Computed values

| crystal | system | method | result |
|---|---|---|---|
| gaseous PbMe4 | name: tetramethyllead | ωB97X-D3(BJ) | lead–carbon distance (centre to ligand) 2.208 angstrom; smallest carbon–lead–carbon angle 109 deg; largest C–Pb–C bond angle 110 deg |
| gaseous PbMe⁺ | singlet, cation of: methyllead | ωB97X-D3(BJ) | r(Pb-C) 2.197 angstrom |